DFT results

(11-20) C2K2Pt surface in P-3m1, No. 164, 7.6 Å film by TPSS (remark: doubtful: it includes the strain energy of another functional's geometry) -> E_surf 0.36 J/m^2
α-O2Pt in P-3m1, No. 164, two-dimensional crystal, 3 layers by PBE+D3(BJ) -> E_vac − E_VBM 6.94 eV
CGeSiSn in R3m, No. 160 by GGA-PBEsol -> N(E) within ~0.4 eV of E_F 0.069 states/eV per atom
MoN3W2 in Cm, No. 8 by PET-MAD-S 1.6 (machine-learned potential) (remark: without LO-TO splitting) -> maximum zone-center phonon frequency (no LO-TO splitting) 524 cm^-1